crystal	symmetry	theory	mean free path of electrons at 300 K in r2SCAN [nm]
NiCoSi₄	R3̄m	phonons alone in r2SCAN, at 300 K	23.8
Os₂B₃	P6₃/mmc	phonons alone in r2SCAN, at 300 K	17.7
δ-Ni2Al3	P-3m1	phonons alone in r2SCAN, at 300 K	31.2
TaTi₂Si₆	C222	phonons alone in r2SCAN, at 300 K	15.4
InZn₂Zr₂	Cmmm	phonons alone in r2SCAN, at 300 K	5.9
Ir₂Ru	Immm	phonons alone in r2SCAN, at 300 K	6.9
CaCu5-type Cu₅La	P6/mmm	phonons alone in r2SCAN, at 300 K	5.1
ditantalum silicide	I4/mcm	phonons alone in r2SCAN, at 300 K	5.0
WZrSi	Pnma	phonons alone in r2SCAN, at 300 K	7.4
CrTa₂B₂	P4/mbm	phonons alone in r2SCAN, at 300 K	10.1
In₃Co	P4₂/mnm	phonons alone in r2SCAN, at 300 K	11.0